ordered Mg0.75Cd0.25Te0.25S0.75 in R3m, #160 (-0.5% uniaxial strain along [11-20]) was studied in LDA, where its calculated E_gap equals 1.46 eV. B1 C3 Mn8 in P422, #89 was studied in LAK, where its calculated E_gap equals 0.00 eV. SrCr2C2 in I4/mmm (+1% biaxial strain in the (001) plane) was studied in WC, where its calculated E_gap equals 0.00 eV. Within r²SCAN, Au6 In1 Pd1 in I4/mmm, #139 is found to have a calculated E_gap of 0.00 eV.